First-principles data

With GGA-PBEsol, we obtain for the (110) surface of orthorhombic ordered Hg₀.₅Zn₀.₅S₀.₅Se₀.₅ in P222₁ (12.2 Å film) a VBM depth below vacuum of 5.59 eV.